Simulation summary

V2O3 (Pbcn) | r2SCAN meta-GGA | shear modulus: 84 GPa | Young's modulus: 225 GPa [measured: V2O3 (α-Al2O3 type (trigonal), R-3c): shear modulus 81.2 GPa (single crystal, 298 K, Hill average, ultrasonic pulse)]